Calculated properties

- ScZn2In (P4/mmm): HSE density of states within about 0.2 eV of the Fermi level 0.514 states/eV per atom, mean Fermi velocity 6.761 10⁵ m/s